Simulation summary

[r2SCAN+rVV10] α-cristobalite SiO2(101) with 4.9 single silanols per nm², reaction O-InMe2* + tBuOH → O-InMe(OtBu)* + CH4 (co-reactant's ligand exchange; following O-H* + InMe3 → O-InMe2* + CH4; the grafted In is bonded to one O and one OH of the surface), 1.63 nm² cell: top of the slab's occupied states referenced to vacuum before the step = -6.59 eV, lowest unoccupied energy level of the starting slab with respect to vacuum = -1.40 eV, outward dipole moment of the cell at the transition state relative to the unreacted surface = 0.40 e Å
[r2SCAN+rVV10] H/Si0.5Ge0.5(100)-(2×1) at a coverage of one H on each dimer atom, etch step (*Ge)(*Si)Ge(OH)2 + H2O(g) → (*Si)Ge(OH)3 + *GeH (H2O breaking the Ge-Ge back bond; once the site has reacted with 1 H2O), at the Ge initially bonded to O at 1.79 and 1.80 Å, Si at 2.40 Å and Ge at 2.44 Å, breaking its 2.44 Å bond, 1.22 nm² cell (remark: its k-points omit Γ, so the gap may be too wide; one random arrangement of the alloy): highest occupied orbital energy of the initial slab on the absolute vacuum scale = -5.07 eV, pre-reaction lowest unoccupied energy level of the slab with respect to vacuum = -3.37 eV
[r2SCAN+rVV10] amorphous Si3N4 with 4.3 × 10¹⁴ F/cm² and 4.3 × 10¹⁴ NH/cm², etch step F2(g) → F (on a further H) + F (on a further N), with the surface's N-H parted, which frees HF (the first reaction of F2 near the Si-N back bond of (*N)3SiF), near the site: one N that starts bonded to Si at 1.74, Si at 1.77 and Si at 1.79 Å, 1.16 nm² cell (remark: one patch of a glass that a learned potential made; one site of one small amorphous model; the surface is metastable, as it has a lower form): highest occupied orbital energy of the initial slab on the absolute vacuum scale = -6.24 eV, pre-reaction lowest unoccupied energy level of the slab with respect to vacuum = -2.20 eV
[r2SCAN+rVV10] otherwise hydrogen-covered (110) surface of silicon, reaction Ga(CH3)2* + H* → GaCH3* + CH4(g) (elimination from an adsorbed fragment; the group's CH3 leaves with the other site's H, and its Ga atom bonds to that site) at two bonded surface atoms (Si-Ga(CH3)2 and Si-H), periodic cell with a 1.25 nm² cross section (remark: its k-points omit Γ, so the gap may be too wide): top of the slab's occupied states referenced to vacuum before the step = -5.12 eV, lowest unoccupied energy level of the starting slab with respect to vacuum = -3.08 eV, ε_HOMO of the product slab relative to the vacuum level after removal of any volatile product = -4.72 eV
[r2SCAN+rVV10] Ge(110), with one H on each top Ge atom, etch step Cl2(g) → Cl (on a further Ge) + Cl (on the site's own Ge), with the surface's Ge-Ge and Ge-Ge parted, and Ge-H formed (the first reaction of Cl2 near the Ge-Ge chain bond of (*Ge)(*GeH)2GeH), 1.36 nm² cell (remark: its k-points omit Γ, so the gap may be too wide): highest occupied orbital energy of the initial slab on the absolute vacuum scale = -4.97 eV, pre-reaction lowest unoccupied energy level of the slab with respect to vacuum = -2.84 eV
[r2SCAN+rVV10] bare α-Al2O3(0001) slab, etch step CF3I(g) → CF3 (on 1 O) + I (on 1 Al), with the surface's O-Al and O-Al formed (CF3I breaking its C-I bond), periodic slab with a lateral area of 1.37 nm²: highest occupied orbital energy of the initial slab on the absolute vacuum scale = -6.70 eV, pre-reaction lowest unoccupied energy level of the slab with respect to vacuum = -1.34 eV, shift in the cell's outward dipole moment in the adsorbed-product state, referenced to the surface before the step = -0.91 e Å